Q: What does r2SCAN meta-GGA give for Cu₁₂Au₃Ga (space group P4/mmm)?
A: The absorption of a small sphere in water (400 to 700 nm) is 26 μm²/μm³ and the absorption of a small sphere in water (700 to 1350 nm) is 1.5 μm²/μm³.